Simulation summary

r2SCAN on rescaled PBEsol geometries run on cobalt metal (Co) in Fm-3m, free-standing [111] NW (diameter 0.56 nm), 14 atoms per unit cell (remark: this method missed its lab check on elements' work functions) finished: work function = 4.15 eV
rev-vdW-DF2 run on CH overlayer on the Si-terminated (011) face of PtSi (b < a < c axis setting), in-plane cell area 1.58 nm² (remark: the surface itself rearranges) finished: work function (7.6 per nm²) = 4.24 eV, mean Bader charge per adsorbate (7.6 per nm²) = -1.32 e, work function (8.2 per nm²) = 4.21 eV, mean Bader charge per adsorbate (8.2 per nm²) = -1.29 e, work function (10.1 per nm²) = 4.00 eV, mean Bader charge per adsorbate (10.1 per nm²) = -1.36 e